Simulation summary

We ran HSE06 on a Ga dangling bond (backed by two As and one O) with Zn in place of the Ga near the interface of Al2O3 on cation-terminated In0.5Ga0.5As(001) (d = 0.4 Å into In₀.₅Ga₀.₅As, measured from interface 1 (Al₂O₃ on the upper, cation-terminated (001) face of In₀.₅Ga₀.₅As)) (remark: one site in one model; a hybrid's energy for a metal is a doubtful reference; not checked against measurements) and found that its passivation reaction energy (negative if exothermic) exchanging atoms with hcp Zn and α-Ga (Fermi level at mid-gap of In0.5Ga0.5As) is -0.24 eV.